(100) BiLaOSe2 surface in #129, 8.2 Å thick film; PBEsol; electron affinity: 4.23 eV
defect chalcopyrite Ga2CdTe4 in #82, neutral Te antisite on the Ga site (Te_Ga) (site 2 of 2), cell size N_atoms = 35; r2SCAN; net spin moment of the cell: 1 μB; largest spin moment on one atom: 0.222 μB
TaMoCN in P3m1, (11-20) surface, 7.3 Å film; PBE (remark: doubtful); density of states at the Fermi level: 0.328 states/eV per atom
Sb3GaS4Te2 in #8; r2SCAN+D3(BJ); hole mass (harmonic mean over directions): 0.757 m_e
B6P in R-3m; LDA; volume: 8.5 Å³ per atom
RhCu2Ag in P2/m; PBEsol; longitudinal speed of sound in a polycrystal: 4.995 km/s; transverse speed of sound in a polycrystal: 2.425 km/s; elastic Debye temperature: 341.5 K
YSc3In4O12 in R3; SevenNet-0 (machine-learned potential); shear modulus (Hill average): 57.42 GPa; Young's modulus (Hill average): 153.1 GPa; highest zone-centre vibration of the computed cell: 596.9 cm⁻¹; energy of mixing from ScInO3 and YInO3 in the R3c structure: 7.200 meV/atom
SnZrSr2O6 in #87; MS2 (remark: doubtful: it includes the strain energy of another functional's geometry); energy of mixing from SrSnO3 and SrZrO3 in the I4/mcm structure: -17.70 meV/atom
NiCoBr4 in #10, freestanding sheet, 1L; rev-vdW-DF2; electron affinity: 5.95 eV
ordered AlP0.5As0.5 in #160; SevenNet-l3i5 (machine-learned potential); shear modulus (Hill average): 35.63 GPa; Young's modulus (Hill average): 92.68 GPa; elastic constant C11: 137.1 GPa; elastic constant C12: 56.76 GPa; elastic constant C13: 43.52 GPa; elastic constant C33: 136.1 GPa
SnHf2GeO8 in P2; PBEsol; energy of mixing from SnGe3O8 and SnHf3O8 in the P2 structure: 13.58 meV/atom
SnTiO4 in I41md, (110) surface, 7.1 Å film; PBE; surface energy: 0.81 J/m²
(11-20) AlScCTe surface in #160, 3.8 Å thick film; PBE (remark: doubtful: it includes the strain energy of another functional's geometry); surface energy: 0.16 J/m²
AlB2 in #191; AM05; density of states within about 0.2 eV of the Fermi level: 0.125 states/eV per atom
GeSi2 in C2/m, (100) surface, 17.7 Å film, hydrogen-capped; HSE06@PBE; calculated smallest direct gap: 1.462 eV
Nb2TaSi9C12 in #157; LDA; density of states within about 0.4 eV of the Fermi level: 0.309 states/eV per atom
(101) SnHfO4 surface in #141, 9.7 Å thick film; r2SCAN; ionization potential: 6.64 eV
Al5GaN6, thin (10-10)-oriented layer, ~9 Å slab cut parallel to the {11-20} planes of the hexagonal parent structure; LDA; electron affinity: 3.32 eV
HfTi4S5Se5 in P3m1, As substituting for S (site 3 of 5), 20% As; PBE+D3(BJ); density of states within about 0.4 eV of the Fermi level: 0.327 states/eV per atom
SbSBr in #62, P-for-S substitution (P_S), sublattice concentration 1/8; PBE+D3(BJ); lattice constant a: 8.240 Å; lattice constant b: 3.914 Å; lattice constant c: 9.660 Å; mean distance from the doped site to its 3 nearest neighbours: 2.623 Å; change in volume per atom: -0.350 %
HfSTe in #156, freestanding sheet, 1L; PBE+D3(BJ) (remark: doubtful); work function: 4.60 eV
SnZrHfSe6 in #8, freestanding sheet, 2-layer slab; LDA; ionization potential: 5.91 eV
HfS2, neutral S antisite on the Hf site (S_Hf) in a sheet, cell size N_atoms = 36; HSE06@PBE (remark: doubtful); electron affinity: 4.57 eV
WMoS3Se in Cm; rev-vdW-DF2; calculated band gap: 0.91 eV
ordered MoSe1.25S0.75 in #8, freestanding sheet, 1L; HSE06@PBE; calculated band gap: 1.99 eV
BaSrZnAs2 in P3m1, (11-20) surface, 8.7 Å film; PBEsol; surface energy: 0.38 J/m²
SiO2 in #1, Ag-for-Si substitution (Ag_Si) (site 4 of 4), sublattice concentration 1/8; MS2; net spin moment of the cell: 1 μB; largest spin moment on one atom: 0.267 μB
ordered Hf0.5Zr0.5N in #10; r2SCAN (remark: doubtful: it includes the strain energy of another functional's geometry); energy of formation: -2.00 eV per atom
WGe2 in #139, neutral W antisite on the Ge site (W_Ge), W-rich limit, 27-atom supercell; LDA (remark: doubtful: it includes the strain energy of another functional's geometry); defect formation energy: 2.34 eV
(001) MoPt2-type Pt2V surface in #71, 8.4 Å thick film; PBEsol (remark: doubtful: it includes the strain energy of another functional's geometry); surface energy: 2.66 J/m²
ordered Hf0.5Ti0.5W2 in #216, neutral Ti monovacancy (V_Ti), cell size N_atoms = 24; r2SCAN; density of states within about 0.4 eV of the Fermi level: 0.699 states/eV per atom
(11-20) wurtzite InN surface, 3.5 Å thick film; LDA; surface energy: 1.40 J/m²